1. F-terminated Si(100)-(2×1) (one F per dimer atom), etch step (*Si)2(*SiF)CF + HF(g) → (*Si)(*SiF)CHF + *SiF (HF breaking the C-Si back bond; C in place of the reacting Si atom), A<sub>cell</sub> = 1.18 nm²: transition-state theory on RPBE//r²SCAN+rVV10 (remark: r2SCAN+rVV10 missed its lab check on barriers) log10 of the rate of passage through the TS in s⁻¹ per free site from the gas-phase reactant at 1 Torr and 25 °C -25.5, log10 of the rate of passage through the TS in s⁻¹ per free site from the gas-phase reactant at 1 Torr and 250 °C -13.3, log10 of the rate of passage through the TS in s⁻¹ per free site from the gas-phase reactant at 1 Torr and 600 °C -6.7
2. hydroxylated α-cristobalite SiO<sub>2</sub>(101) (4.9 OH/nm², single silanols), etch step (*O)2GeF2 + H2O(g) → (*O)GeF2(OH) + *OH (H2O breaking the Ge-O back bond; once the site has reacted with 1 HF; Ge in place of the reacting Si atom), A<sub>cell</sub> = 1.63 nm²: transition-state theory on r²SCAN+rVV10 (remark: this method missed its lab check on barriers) log10 of the rate of passage through the TS in s⁻¹ per free site from the gas-phase reactant at 1 Torr and 25 °C 1.5, log10 of the rate of passage through the TS in s⁻¹ per free site from the gas-phase reactant at 1 Torr and 250 °C 1.3, log10 of the rate of passage through the TS in s⁻¹ per free site from the gas-phase reactant at 1 Torr and 600 °C 1.3, common logarithm of the rate coefficient in s⁻¹ for crossing the barrier from the adsorbed state at 25 °C 3.2, common logarithm of the rate coefficient in s⁻¹ for crossing the barrier from the adsorbed state at 250 °C 7.2, common logarithm of the rate coefficient in s⁻¹ for crossing the barrier from the adsorbed state at 600 °C 9.4
3. clean Si(001)-(2×1), reaction Ge2H6(g) → Ge2H5* + H* (dissociative adsorption) at the two atoms of one dimer (bare Ge and bare Ge), in-plane supercell area 2.36 nm²: transition-state theory on RPBE//r²SCAN+rVV10 (remark: r2SCAN+rVV10 missed its lab check on barriers; a barrierless path may exist) log rate (base 10, s⁻¹ per free site) with the gas at 1 Torr as the initial state, at 400 °C -4.0, log rate (base 10, s⁻¹ per free site) with the gas at 1 Torr as the initial state, at 600 °C -2.8, log rate (base 10, s⁻¹ per free site) with the gas at 1 Torr as the initial state, at 800 °C -2.0, log rate (base 10, s⁻¹ per free site) with the gas at 1 Torr as the initial state, at 1000 °C -1.4